DFT results

compound	space group	case	functional	result
TaRhAgCu	F-43m	-	r²SCAN+rVV10	density of states within about 0.2 eV of the Fermi level 0.877 states/eV per atom; mean Fermi velocity 2.886 10⁵ m/s
Y2ScZn	P4mm	-	DFT (PBEsol)	density of states within about 0.2 eV of the Fermi level 1.232 states/eV per atom; mean Fermi velocity 2.130 10⁵ m/s; shear modulus (Hill average) 29.98 GPa; Young's modulus (Hill average) 75.61 GPa; elastic constant C11 89.53 GPa; elastic constant C12 30.62 GPa
Sc3Se2S	Immm	+2% strain along [001], no Poisson relaxation	HSE06 hybrid DFT	density of states within about 0.2 eV of the Fermi level 0.405 states/eV per atom; energy relative to the unstrained cell 3.241 meV/atom; uniaxial stress, positive in tension 2.583 GPa
MoAl	Pmma	-	r2SCAN meta-GGA	density of states within about 0.2 eV of the Fermi level 0.556 states/eV per atom; mean Fermi velocity 5.143 10⁵ m/s
NiAu2CuSn2	Immm	at 16 GPa	r2SCAN meta-GGA	density of states within about 0.2 eV of the Fermi level 0.353 states/eV per atom
NbMo3	P4/mmm	-	TM	density of states within about 0.2 eV of the Fermi level 0.533 states/eV per atom
Au3BiTe4	C2/m	same cell size and shape as Ag3BiTe4	HISS	density of states within about 0.2 eV of the Fermi level 0.193 states/eV per atom
RuNiCu	P4mm	same cell size and shape as CoNiCu	r2SCAN meta-GGA	density of states within about 0.2 eV of the Fermi level 1.026 states/eV per atom